Simulation summary

We ran r2SCAN on Al on In's site with added H near the interface of amorphous Al2O3 on amorphous In3GaZn2O8 (0.1 Å into the amorphous Al2O3 from interface 1) (remark: one site in one model; includes a wider rearrangement of the stack; not checked against measurements) and found that its E<sub>B</sub>, positive when bound, relative to interstitial H 5.3 Å deep in amorphous In<sub>3</sub>GaZn<sub>2</sub>O<sub>8</sub>, E<sub>F</sub> = E<sub>VBM</sub> of amorphous In<sub>3</sub>GaZn<sub>2</sub>O<sub>8</sub> is -0.34 eV, its energy to release H to an interstitial site 5.3 Å into amorphous In<sub>3</sub>GaZn<sub>2</sub>O<sub>8</sub>, Fermi level at mid-gap of amorphous In<sub>3</sub>GaZn<sub>2</sub>O<sub>8</sub> is -0.25 eV and its E<sub>b</sub> (positive if bound) vs. interstitial H 5.3 Å into amorphous In<sub>3</sub>GaZn<sub>2</sub>O<sub>8</sub>, E<sub>F</sub> at the conduction band minimum of amorphous In<sub>3</sub>GaZn<sub>2</sub>O<sub>8</sub> is -0.25 eV.